Calculated properties

r2SCAN+D3(BJ) predicts that the point defect V_{Li} (q = 0) in LiAgCl2 [I-42d] (32-atom cell, from the pure elements) has an E_f of 4.35 eV.
HISS predicts that ordered Cd0.25Zn0.75Te(11-20) surface [R3m] (6.5 Å film) has a calculated minimum direct energy gap of 2.827 eV.
MACE-MPA-0 (machine-learned potential) gives the point defect Ta_{Nb} (q = 0) in ordered Ta0.5Nb0.5As [Imm2] (under -2.4% of biaxial strain in the (001) plane ({001} on the underlying tetragonal axes), 36-atom cell, from the pure elements) an E_f of 0.37 eV.
HSE06 predicts that Mg2GeSiN4(010) surface [Pmn21] (11.4 Å film) has an E_surf of 1.47 J/m2.